{"compound": "HgMg2O3", "space_group": "Cm", "method": "PBE", "average electron effective mass [mₑ]": 0.28}
{"compound": "Al2 O6 Sn1 Sr1", "space_group": "No. 155", "method": "rev-vdW-DF2+U", "average electron effective mass [mₑ]": 0.27}
{"compound": "S1 Se1 Zn2", "space_group": "No. 156", "system": "+3% strain applied along the [11-20] axis", "method": "r²SCAN", "average electron effective mass [mₑ]": 0.16}
{"compound": "InGa2AlO6", "space_group": "Cm", "system": "+2.25% shear strain between [001] and [010]", "method": "PBE", "average electron effective mass [mₑ]": 0.25}
{"compound": "Sc2GaAlO6", "space_group": "P-6m2", "system": "at 8 GPa", "method": "GLLB-SC", "average electron effective mass [mₑ]": 0.66}
{"compound": "Cd4 S3 Se1", "space_group": "No. 215", "system": "+1% strain applied along the [110] axis", "method": "PBE", "average electron effective mass [mₑ]": 0.10}
{"compound": "Cs5SrCaP3", "space_group": "I-4m2", "method": "revPBE+D3(BJ)", "remark": "doubtful: the gap is so narrow that the bands may be inverted", "average electron effective mass [mₑ]": 0.42}
{"compound": "CsPbBr2Cl", "space_group": "P4/mmm", "system": "-0.8% biaxial strain in the (100) plane", "method": "PBEsol", "average electron effective mass [mₑ]": 0.19}